First-principles data

We ran optB88-vdW//rev-vdW-DF2 on the reaction Ir(hfac)(CO)2(g) + 5/4 N2H4(g) → Ir(s) + CF3CHO(g) + 2 HCN(g) + 3 CO(g) + 1/4 N2(g) + 3 HF(g) (hfac: hexafluoroacetylacetonate) (remark: this method missed its lab check, putting depositions too far uphill) and found that its electronic reaction energy is 3.19 eV, its reaction free energy with each gas at 1 bar (200 °C) is -2.71 eV, its reaction free energy with each gas at 1 bar (300 °C) is -3.81 eV and its reaction free energy with each gas at 1 bar (400 °C) is -4.90 eV.
We ran optB88-vdW//rev-vdW-DF2 on the reaction Ti(N(CH3)2)2Cl2(g) + 4 SiH3N(CH3)2(g) → TiSi2(s) + 6 CH3NCH2(g) + 2 SiH3Cl(g) + 6 H2(g) (remark: this method missed its lab check, putting depositions too far uphill) and found that its electronic reaction energy is 8.98 eV, its reaction free energy with each gas at 1 bar (200 °C) is 2.25 eV, its reaction free energy with each gas at 1 bar (300 °C) is 1.10 eV and its reaction free energy with each gas at 1 bar (400 °C) is -0.07 eV.
We ran optB88-vdW//rev-vdW-DF2 on the reaction Cu(hfac)2(g) + 11 H2O2(g) → Cu(s) + 10 CO2(g) + 6 H2O(g) + 12 HF(g) (hfac: hexafluoroacetylacetonate) (remark: this method missed its lab check, putting depositions too far uphill) and found that its electronic reaction energy is -38.57 eV, its reaction free energy with each gas at 1 bar (200 °C) is -50.05 eV, its reaction free energy with each gas at 1 bar (300 °C) is -52.28 eV and its reaction free energy with each gas at 1 bar (400 °C) is -54.50 eV.
We ran optB88-vdW//rev-vdW-DF2 on the reaction Ni(iPr-dad)2(g) + 2 SiH3N(CH3)2(g) → NiSi2(s) + 2 iPr-dad(g) + 2 CH3CN(g) + 6 H2(g) (iPr-dad: 1,4-diisopropyl-1,4-diazabutadiene) (remark: this method missed its lab check, putting depositions too far uphill) and found that its electronic reaction energy is 3.29 eV, its reaction free energy with each gas at 1 bar (200 °C) is -2.22 eV, its reaction free energy with each gas at 1 bar (300 °C) is -3.17 eV and its reaction free energy with each gas at 1 bar (400 °C) is -4.13 eV.
We ran rev-vdW-DF2 on the reaction 9 Mo2N(s) + (CH3)3CNH2(g) → 4 Mo2C(s) + 10 MoN(s) + 11/2 H2(g) (remark: not checked against measurements) and found that its electronic reaction energy is -1.06 eV, its reaction free energy with each gas at 1 bar (200 °C) is -4.14 eV, its reaction free energy with each gas at 1 bar (300 °C) is -4.53 eV and its reaction free energy with each gas at 1 bar (400 °C) is -4.91 eV.
We ran RPBE//rev-vdW-DF2 on the reaction Mo(PF3)6(g) + 2/3 O3(g) → Mo(s) + 2 POF3(g) + 4 PF3(g) (remark: this method missed its lab check, putting depositions too far uphill) and found that its electronic reaction energy is -4.29 eV, its reaction free energy with each gas at 1 bar (200 °C) is -7.94 eV, its reaction free energy with each gas at 1 bar (300 °C) is -8.64 eV and its reaction free energy with each gas at 1 bar (400 °C) is -9.33 eV.
We ran RPBE//rev-vdW-DF2 on the tungsten film growth reaction WO2Cl2(g) + 3 CH3CH(CH3)OH(g) → W(s) + 3 CH3C(CH3)O(g) + 2 HCl(g) + 2 H2O(g) (remark: this method missed its lab check, putting depositions too far uphill) and found that its electronic reaction energy is 2.76 eV, its reaction free energy with each gas at 1 bar (200 °C) is 0.15 eV, its reaction free energy with each gas at 1 bar (300 °C) is -0.31 eV and its reaction free energy with each gas at 1 bar (400 °C) is -0.78 eV.
We ran rev-vdW-DF2 on the reaction Cu(acac)2(g) + 3/2 [AlCl3]2(g) + 5/2 H2(g) → CuAl(s) + 2 Al(acac)Cl2(g) + 5 HCl(g) (acac: acetylacetonate) (remark: this method missed its lab check, putting depositions too far uphill) and found that its electronic reaction energy is 0.79 eV, its reaction free energy with each gas at 1 bar (200 °C) is -0.59 eV, its reaction free energy with each gas at 1 bar (300 °C) is -0.88 eV and its reaction free energy with each gas at 1 bar (400 °C) is -1.16 eV.
We ran r2SCAN+rVV10//rev-vdW-DF2 on the reaction Ru(CH2CHCHCH2)(PhEt)(g) + 4 CH3CH(CH3)OH(g) → Ru(s) + 4 CH3C(CH3)O(g) + 6 C2H4(g) (PhEt: ethylbenzene) (remark: this method missed its lab check, putting depositions too far uphill) and found that its electronic reaction energy is 4.52 eV, its reaction free energy with each gas at 1 bar (200 °C) is -0.43 eV, its reaction free energy with each gas at 1 bar (300 °C) is -1.34 eV and its reaction free energy with each gas at 1 bar (400 °C) is -2.23 eV.
When the reaction Ni(tmeda)Cl2(g) + 2 [Al(CH3)2Cl]2(g) → NiAl(s) + 3 Al(CH3)Cl2(g) + tmeda(g) + 5 CH3(g) (tmeda: tetramethylethylenediamine) is calculated with rev-vdW-DF2 (remark: this method missed its lab check, putting depositions too far uphill), the electronic reaction energy is 9.02 eV, the reaction free energy with each gas at 1 bar (200 °C) is 3.81 eV, the reaction free energy with each gas at 1 bar (300 °C) is 2.87 eV and the reaction free energy with each gas at 1 bar (400 °C) is 1.94 eV.
When the reaction Pt(CH3)2(CO)2(g) + 3/2 N2H4(g) → Pt(s) + 2 CO(g) + 2 H2(g) + 3/2 N2(g) + 2 CH4(g) is calculated with optB88-vdW//rev-vdW-DF2 (remark: this method missed its lab check, putting depositions too far uphill), the electronic reaction energy is -1.31 eV, the reaction free energy with each gas at 1 bar (200 °C) is -4.96 eV, the reaction free energy with each gas at 1 bar (300 °C) is -5.57 eV and the reaction free energy with each gas at 1 bar (400 °C) is -6.18 eV.
When the reaction Mo(N(CH3)2)4(g) + 5/2 N2H4(g) → MoN(s) + 8 HCN(g) + 13 H2(g) is calculated with RPBE//rev-vdW-DF2 (remark: this method missed its lab check, putting depositions too far uphill), the electronic reaction energy is 10.00 eV, the reaction free energy with each gas at 1 bar (200 °C) is -4.57 eV, the reaction free energy with each gas at 1 bar (300 °C) is -6.92 eV and the reaction free energy with each gas at 1 bar (400 °C) is -9.30 eV.